Pb2WO5 [C2/m], (310) surface plane; r2SCAN+U; surface energy: 0.35 J/m²
PtSi2P2 [C2/c], (131) surface plane; r²SCAN; surface energy: 0.98 J/m²
Ba3Ca2Ge2N6 [C2/m], (110) surface plane; r²SCAN; surface energy: 0.73 J/m²
Cs3Hf3Ge3TaO16 [R3m], (11-20) surface; r²SCAN (remark: perhaps lowered by a distortion); surface energy: 0.79 J/m²
ZnIn2SnAs4 [I-42m], (211) surface; r2SCAN+rVV10; surface energy: 0.81 J/m²
Ta4SiAs3 [Pmm2], (013) surface plane; r2SCAN+rVV10; surface energy: 2.12 J/m²
Cu11Zn4GeSe16 [R3m], (0001) surface plane; r²SCAN; surface energy: 0.42 J/m²
CaMg3(CO3)4 [R32], (10-11) surface; r²SCAN; surface energy: 0.60 J/m²
La3Cu3BiSb3 [R3c], (02-21) surface plane; r²SCAN (remark: may be polar); surface energy: 1.02 J/m²
Hf5Al3N [P6_3/mcm], (10-12) surface plane; r²SCAN; surface energy: 2.10 J/m²
Co2Al9 [P2_1/c], (11-1) surface plane, spin-unpolarized; r²SCAN; surface energy: 1.48 J/m²
CuPt3BS5 [P222_1], (151) surface plane; r²SCAN (remark: may be polar); surface energy: 0.87 J/m²
CoNiBe2 [I4/mmm], (114) surface plane, spin-unpolarized; r²SCAN; surface energy: 2.99 J/m²
tellurium dioxide (TeO2) [P2_12_12_1], (110) surface plane; r2SCAN+D4; surface energy: 0.45 J/m²
V3Mo3C5 [Cm], (131) surface plane; r²SCAN; surface energy: 1.68 J/m²
CsHg2Cl5 [P2_1/m], (110) surface plane; r2SCAN+rVV10; surface energy: 0.21 J/m²